Calculated properties

DFT-r2SCAN run on 4H-SiC in P63mc, As on Si's site next to interstitial C, 4H polytype, charge -1, on the Si site with 4 C at 1.89 to 1.90 Å (remark: such values missed their lab check) finished: initial-state C 1s binding-energy shift from the perfect crystal (one atom 0.9 Å from the defect's centre) = -1.10 eV, initial-state C 1s binding-energy shift from the perfect crystal (one atom 2.0 Å from the defect's centre) = -0.19 eV, initial-state C 1s binding-energy shift from the perfect crystal (one atom 2.1 Å from the defect's centre) = -1.18 eV, initial-state C 1s binding-energy shift from the perfect crystal (one atom 2.3 Å from the defect's centre) = 0.24 eV, initial-state C 1s binding-energy shift from the perfect crystal (one atom 2.4 Å from the defect's centre) = 0.34 eV, initial-state C 1s binding-energy shift from the perfect crystal (one atom 3.2 Å from the defect's centre) = -0.96 eV
DFT-r2SCAN run on diamond (carbon), Se on a lattice site, defect charge of 0 (remark: such values missed their lab check) finished: initial-state C 1s binding-energy shift from the perfect crystal (mean over 3 atoms 1.8 Å from the defect's centre) = -0.59 eV, initial-state C 1s binding-energy shift from the perfect crystal (one atom 1.9 Å from the defect's centre) = 0.23 eV, initial-state C 1s binding-energy shift from the perfect crystal (mean over 3 atoms 2.4 Å from the defect's centre) = 0.14 eV, initial-state C 1s binding-energy shift from the perfect crystal (mean over 6 atoms 2.6 Å from the defect's centre) = 0.11 eV, initial-state C 1s binding-energy shift from the perfect crystal (mean over 2 atoms 2.7 Å from the defect's centre, the lower in value of 2 sorts there) = 0.20 eV, initial-state C 1s binding-energy shift from the perfect crystal (mean over 3 atoms 2.7 Å from the defect's centre, the higher in value of 2 sorts there) = 0.35 eV